Calculated properties

crystal  symmetry  system  method  remark  result  experiment
Ca4AuAgN2  Pm  -  sX-LDA  -  theoretical highest occupied to lowest unoccupied eigenvalue gap 0.000 eV  -
CsRbCd2P2  P-3m1  -  r2SCAN+D4+SOC  -  theoretical energy band gap 0.7 eV  -
Ba2AgCu  P-1  C_{i}⁰ center, 32-atom cell, from the pure elements  vdW-DF2  doubtful: it includes the strain energy of another functional's geometry  defect formation enthalpy ΔHf 1.3 eV  -
In2Ge2O7  Fd-3m  Hg substituting for In, 1 in 8  ωB97X  -  theoretical largest gap near EF 2.734 eV; theoretical highest occupied to lowest unoccupied eigenvalue gap 0.000 eV; total magnetic moment per cell 1 μ_B; maximum atom-resolved spin moment 0.180 μ_B  undoped In2Ge2O7 (C2/m): band gap 4.43 eV